First-principles data

When a Ga atom (bonded to 4 O; 2.73 Å from the defect) at interstitial H (charge -1; as H on metal; nearest metals In at 1.9 Å, In at 2.0 Å, Zn at 2.5 Å, Ga at 2.7 Å and Zn at 3.1 Å) in a-In–Ga–Zn–O with cation ratio In:Ga:Zn = 2:2:1 is calculated with HSE06 on r²SCAN geometries (remark: such values missed their lab check; a learned potential made the glass; usually not the lowest form at this charge; includes a lasting rearrangement of the glass), the ⁷¹Ga C_Q is 16.6 MHz.